CuS (copper sulfide) (P42/mmc, no. 131), copper-site aluminum (AlCu), 1 in every 16 substituted by GGA-PBEsol → ΔE_sub -0.92 eV
alpha-SnO (P4/nmm, no. 129), neutral tin vacancy (VSn), (001) biaxial strain ε = -0.75%, 32-atom cell, O-rich limit by MACE-MPA-0 (machine-learned potential) (remark: doubtful: it includes the strain energy of another functional's geometry) → defect formation energy -1.22 eV
MoAsF (R3m, no. 160) by DFT-LDA → volume 15.6 Å^3/atom
η-AuSn4 (Ccce, no. 68), (110) facet, 5.8-Å-thick slab by GGA-PBE → E_surf 0.34 J/m^2
intermetallic FePt2Ni (Pmmm, no. 47), (110) facet, 8.6-Å-thick slab by MACE-MPA-0 (machine-learned potential) → E_surf 1.75 J/m^2
CaSiGe (R3m, no. 160) by DFT-LDA → density of states within about 0.2 eV of the Fermi energy 0.235 states/eV per atom, average Fermi velocity 4.275 10⁵ m/s, arithmetic mean of the Voigt and Reuss shear moduli 48.13 GPa, Young's modulus E in the Hill approximation 115.6 GPa, C11 127.9 GPa, C12 36.24 GPa
zircon-type YVO4 by GGA-PBEsol → a 7.099 Å, unit cell dimension c 6.234 Å [experimental value: a = 7.105, c = 6.29 Å (wakefieldite)]
K4ICl3 (Pm-3m, no. 221) by GGA-PBEsol → directionally averaged hole effective mass (harmonic mean) 1.231 m0, arithmetic mean of the Voigt and Reuss shear moduli 8.43 GPa, Young's modulus E in the Hill approximation 21.49 GPa, highest Gamma-point phonon wavenumber of the calculated cell 177.4 cm^-1, KI–KCl mixing energy (Fm-3m endmembers as reference) 44.85 meV/atom, isotropic Poisson ratio (VRH) 0.274